Calculated properties

Q: What does r2SCAN give for V_O + H near the interface of a-HfO2 on a-SiO2 (0.8 Å deep in a-SiO2, measured from interface 1) (remark: one site in one model; shallow levels aren't counted; the passivant doesn't stay bonded at the defect; includes a wider rearrangement of the stack)?
A: The energetically favored charge state with the Fermi level at the top of the valence band of amorphous HfO2 is 3 e and the q at EF = E_CBM of amorphous HfO2 is -1 e.